Simulation summary

WC predicts that the tetragonal Ru2GeSi (110) surface (No. 123) (film thickness 8.3 Å) has a density of states within about 0.2 eV of the Fermi level of 0.464 states/eV per atom.
r2SCAN predicts that the orthorhombic VTiO4 (100) surface (No. 31) (film thickness 4.4 Å) (remark: doubtful: it includes the strain energy of another functional's geometry) has a surface energy of 1.54 J/m².
PBEsol gives a nitrogen-on-phosphorus substitution in rhombohedral In2Pd3PCl (No. 160) (1 in every 4 substituted) a density of states within about 0.4 eV of the Fermi level of 0.404 states/eV per atom.
PBE predicts that cubic Rh2Y (No. 227) has a density of states within about 0.4 eV of the Fermi level of 0.740 states/eV per atom.
PBE predicts that As substituting for Te (site 3 of 3) in a sheet of Al2TeSe (11.1% As) has a net spin moment of the cell of 1 μB and a largest spin moment on one atom of 0.213 μB.
PBEsol gives rocksalt niobium carbide (No. 225) a density of states within about 0.2 eV of the Fermi level of 0.371 states/eV per atom and a mean Fermi velocity of 8.029 10⁵ m/s.
Stillinger-Weber (force field) gives orthorhombic ZnHgCdS3 (No. 44) a volume of 23.1 Å³ per atom.
BLYP gives the monoclinic Cu2NiPt (010) surface (No. 8) (film thickness 6.6 Å) a density of states within about 0.2 eV of the Fermi level of 0.918 states/eV per atom, a spin polarisation near the Fermi level of -43.27 % and a largest spin moment on one atom of 0.576 μB.
LDA predicts that an iron-on-vanadium substitution in hexagonal VMoS4 (No. 187) (1 in every 4 substituted) (remark: doubtful: it includes the strain energy of another functional's geometry) has a substitution energy of 1.06 eV.
LDA gives a neutral tellurium monovacancy (next to 2 In and 1 Sb) in triclinic InSb3Se3Te3 (No. 1) (30-atom cell, chemical potentials of the pure elements) (remark: doubtful: it includes the strain energy of another functional's geometry) a defect formation energy of 1.28 eV.
As measured, bulk CdS (P63mc) has a band gap of 2.4 eV (295 K). PBE predicts that the rocksalt cadmium sulfide (001) surface (film thickness 10.8 Å) has a calculated smallest direct gap of 1.756 eV.
PBE gives monoclinic Ge3Sn2Si3 (No. 8) a bulk modulus of 58 GPa.
PET-OMAD-S (machine-learned potential) predicts that the (100) surface of SrCaTi2O6 (I-42m) (8.1 Å film) has a surface energy of 1.05 J/m².
PBE predicts that neutral magnesium on the cadmium site in monoclinic ZnCdMg2O4 (No. 8) (32-atom cell, chemical potentials of the pure elements) has a defect formation energy of -3.38 eV.
rVV10 predicts that ScNi2 (Fd-3m) has a density of states within about 0.4 eV of the Fermi level of 0.844 states/eV per atom.
PBE predicts that a (001) film of PtCu4 (about 13 Å thick ({110} on the underlying cubic axes), with Au for the outermost Cu) has a work function of 5.03 eV.
PET-OMAD-S (machine-learned potential) gives trigonal Nb3C2I (No. 164) a shear modulus (Hill average) of 110.0 GPa, a Young's modulus (Hill average) of 273.1 GPa, an elastic constant C11 of 335.4 GPa, an elastic constant C12 of 81.15 GPa, an elastic constant C13 of 110.5 GPa and an elastic constant C33 of 308.9 GPa.
WC gives the hexagonal Co3Nb (0001) surface (No. 194) (film thickness 8.3 Å) (remark: doubtful: it includes the strain energy of another functional's geometry) a surface energy of 2.97 J/m².
LDA predicts that a neutral Ga vacancy in GaAl2BN4 (Pm) (32-atom cell) has a calculated widest gap near the Fermi level of 1.768 eV and a calculated gap between filled and empty levels of 0.000 eV.
MACE-MPA-0 (machine-learned potential) predicts that monoclinic Ge2Sb2SeS4 (No. 8) has an energy of formation of -0.20 eV per atom.
PBE predicts that a neutral platinum monovacancy in trigonal Al3Pt2 (No. 164) (30-site supercell) has a density of states within about 0.4 eV of the Fermi level of 0.232 states/eV per atom.
LDA predicts that collapsed tetragonal CaFe2As2 (I4/mmm) has a volume of 15.3 Å³ per atom.
WC predicts that the monoclinic Al2Ga2P3As (010) surface (No. 8) (film thickness 5.9 Å) (remark: doubtful: it includes the strain energy of another functional's geometry) has a surface energy of 0.87 J/m².
PBE gives cubic Fe3Ta (No. 225) a bulk modulus of 213 GPa.